DFT results

compound, system, method, N–Rh–N interatomic angle [°]
gaseous Rh(Me-amd)(CO)2⁻, "doublet, anion of: dicarbonyl(N,N'-dimethylacetamidinato)rhodium", ωB97X-D3(BJ), 59